DFT results

AlGaO₃ [Pm]; PW91 (remark: doubtful: it includes the strain energy of another functional's geometry); energy of mixing from Al2O3 and Ga2O3 in the R3m structure: 9.859 meV/atom